Computed values

According to HSE06 on r2SCAN geometries, a Ga atom (bonded to 4 O; 3.47 Å from the defect) at interstitial H (charge -1; as H on metal; nearest metals Ga at 1.6 Å, Ga at 1.9 Å, Ga at 2.9 Å, Ga at 3.0 Å and Ga at 3.4 Å) in glassy Ga2O3 (remark: such values missed their lab check; a learned potential made the glass; usually not the lowest form at this charge; includes a lasting rearrangement of the glass) has a ⁷¹Ga QCC (C_Q) of 20.8 MHz.